DFT results

## SrMg6Ga2 (P4/mmm, No. 123), Cd substitutional on Mg (Cd_Mg) (site 1 of 3), 1 in 24
PBEsol+D3(BJ) results
electronic DOS in a window of about ±0.4 eV centered on the Fermi energy: 0.399 states/eV per atom

## La2Pd3Ga4Sn (P-4m2, No. 115)
HSE06 results
electronic DOS in a window of about ±0.4 eV centered on the Fermi energy: 0.441 states/eV per atom

## Co3PdNi2 (P4/mmm), (101) surface, 9.8 Å film
HISS results
calculated E_g: 0.00 eV

## Sr3MgIn2, (110) film, about 9 Å thick
WC results
work function: 2.34 eV

## UPtIn (P-62m, No. 189)
PET-OMat-S (machine-learned potential) results
remark: doubtful: it relaxed to a cell whose proportions differ from the given one's by over 8%
atomic volume: 22.0 Å³/atom

## Nb2Au12ZnNi (I4/mmm, No. 139)
PBEsol results
electronic DOS in a window of about ±0.4 eV centered on the Fermi energy: 0.974 states/eV per atom

## Ru2CoAl3 (P4/nmm, No. 129), neutral Al on the Ru site (Al_Ru) (site 2 of 2), 24-atom cell
r2SCAN results
electronic DOS in a window of about ±0.4 eV centered on the Fermi energy: 0.305 states/eV per atom

## Al6C3N2 (R-3m, No. 166), Se substitutional on C (Se_C) (6-fold site), 1 in 12
HSE06 results
calculated ε(lowest unoccupied) − ε(highest occupied): 0.097 eV
largest atomic spin magnetic moment: 0.000 Bohr magnetons